First-principles data

- tetragonal ordered BeSe₀.₅S₀.₅ (I4̄2d), Se-site N (N_Se), in the growth regime where the defect forms most readily: r²SCAN with HSE06 band edges formation energy E_f of the defect with charge 0 for a Fermi level at the top of the valence band 2.83 eV, formation energy E_f of the defect with charge -1 for a Fermi level at the top of the valence band 2.97 eV
- (111) cubic Ca₆O₈Ta surface (Fm3̄m), terminated by half a layer of Ca over O: DFT (r2SCAN) directionally averaged tensile surface stress -0.3 N/m
- rhombohedral LaAlO3 (R-3c), Ca on La's site next to a vacancy of La: hybrid DFT (HSE06) (remark: Ca_La–v_La(-4) may not be converged) defect magnetic moment μ in the q = -4 state 0 μ_B
- CuPt-ordered In2AsP (R3m): r²SCAN+rVV10 calculated VBM–CBM gap 0.5 eV
- O₂Zr, Al interstitial migration, monoclinic, charge state +3: RPA+ on HSE06's orbitals (remark: this method missed its lab check) migration energy within the (1 0 0) plane 2.40 eV
- Sc6RhTe2 (P-62m), (0001) surface, ending in Sc3Te2 over Sc3Rh: DFT (r2SCAN) work function 3.3 eV
- (100) orthorhombic GaSr₂Te₅Y surface (Cmc2₁), terminated by half a layer of GaSr2Te5Y over GaSr2Te5Y: r²SCAN+rVV10 directionally averaged tensile surface stress 0.2 N/m
- SrMnSbF (P4/nmm), (110) surface, ending in half a plane of MnF over SrSb: DFT (r2SCAN) calculated band gap at the surface 0.89 eV
- cubic La₃O₆Y (Ia3̄), La interstitial (Laᵢ): hybrid DFT (HSE06) (remark: further charges may be stable) (2+/3+) charge transition level above the VBM 3.46 eV, (2+/3+) charge transition level below the CBM 1.08 eV, (0/2+) charge transition level above the VBM 4.01 eV, (0/2+) charge transition level below the CBM 0.52 eV
- (001) orthorhombic ordered Cd₀.₅Zn₀.₅Se surface (Pnma), terminated by Se over Cd, from the bulk band edges: hybrid DFT (HSE06) EA 4.4 eV
- NiCu (Pmmn), (010) surface, ending in NiCu over NiCu: DFT (r2SCAN) outward relaxation of surface Ni atoms relative to the slab center -0.04 angstrom, outward relaxation of surface Cu atoms relative to the slab center 0.00 angstrom
- orthorhombic BiBrO₂Sr (Cmcm), O-site F (F_O): r²SCAN with HSE06 band edges (remark: further charges may be stable) no. of unpaired e⁻ (charge +1) 0.00, no. of unpaired e⁻ (charge 0) 1, no. of unpaired e⁻ (charge -1) 0.00
- LiAuF4 (C2/c), Au on Li's site, in the growth that favours it most: r²SCAN with HSE06 band edges (remark: further charges may be stable) formation energy E_f of the defect with charge +2 for a Fermi level at the top of the valence band -1.18 eV, formation energy E_f of the defect with charge +1 for a Fermi level at the top of the valence band -0.81 eV, formation energy E_f of the defect with charge 0 for a Fermi level at the top of the valence band 1.27 eV
- cubic O₃Y₂, vacancy-H pair (V_Y–Hᵢ): PBE0 binding energy (V_Y′′′ + Hᵢ• → (V_Y–Hᵢ)′′, positive means attraction) 1.96 eV, binding energy (V_Y′′′ + Hᵢ′ → (V_Y–Hᵢ)′′′′, positive means attraction) -0.91 eV
- Sc2MgO (R-3m): DFT (r2SCAN) ΔHf -1.6 eV/atom
- monoclinic HfO₂ (P2₁/c), C-Sn pair (C_O–Sn_Hf): hybrid DFT (HSE06) (remark: some electrons of C_O–Sn_Hf(-4) may be the host's own; shallow levels aren't counted) most negative stable charge state -4 e
- 4H-CSi, As-As pair (As_Si–As_Si): hybrid DFT (HSE06) defect magnetic moment μ in the q = +2 state 0 μ_B
- Ba3HfF10 (Cmcm), S on F's site, site 8g at 0.16 0.6 0.25: hybrid DFT (HSE06) (remark: further charges may be stable) (2+/3+) charge transition level above the VBM 2.71 eV, (2+/3+) charge transition level below the CBM 6.24 eV, (+/2+) charge transition level above the VBM 2.79 eV, (+/2+) charge transition level below the CBM 6.16 eV, (0/+) charge transition level above the VBM 3.79 eV, (0/+) charge transition level below the CBM 5.16 eV
- (510) monoclinic NbTa₃Ti surface (C2/m), terminated by NbTa3Ti over NbTa3Ti: DFT (r2SCAN) directionally averaged tensile surface stress 2.0 N/m
- orthorhombic CuSeTe (Pnma): r²SCAN+rVV10 calculated band gap with SOC 0.00 eV; vs expt.: CuSeTe (phase not stated): band gap = 0 eV (a metal, no gap)
- (011̄2) rhombohedral B₉MgN surface (R3̄m), terminated by Mg (out of MgN) over N (out of MgN) and B, from the bulk band edges: DFT (r2SCAN) ionization potential 4.9 eV
- (001) tetragonal CuGa₄Ir₃Sr₂ surface (P4̄m2), terminated by Sr over Ir: DFT (r2SCAN) work function 2.3 eV
- CaZrSi2O7 (C2), interstitial H: r²SCAN with HSE06 band edges (remark: further charges may be stable) (-/+) charge transition level above the VBM 4.55 eV, (-/+) charge transition level below the CBM 2.04 eV
- monoclinic Te₄VZr (P2/m): r²SCAN+rVV10 single-layer thickness (outermost atoms, center to center) 3.62 angstrom, interlayer d-spacing of the bulk 6.63 angstrom, closest atomic contact between neighboring layers 3.84 angstrom